DFT results

Formula  Case  Method  Remark  Fermi contact term for ⁶⁹Ga [MHz]  Dipolar hyperfine coupling T(⁶⁹Ga) (A∥ = A_iso + 2T) [MHz]
GaN  Mg substituting for Ga complexed with Mn substituting for Ga, charge -1, spin 2, about Cs symmetry, nucleus: Ga with 4 N at 1.93 to 1.95 Å, 3.18 Å from the atom with the most spin, mean of 2 alike  DD-PBE0 on HSE06 geometries  the isotropic part lacks core polarization  14.9  0.88